DFT results

According to DFT-HSE06, a vacancy–N defect pair (V(Mo)–N(S)) in 2H-MoS2 (remark: N_S–v_Mo(-1) can rearrange into a lower defect; N_S–v_Mo can rearrange into a lower defect) has an E(−/0) - E_VBM of 0.29 eV and an E_CBM - E(−/0) of 1.14 eV. According to DFT-HSE06, the (11-20) surface of Ca4PdO6 (R-3c) (ending in Ca2O2 over Ca, from the bulk band edges) has an E_vac − E_CBM of 1.7 eV.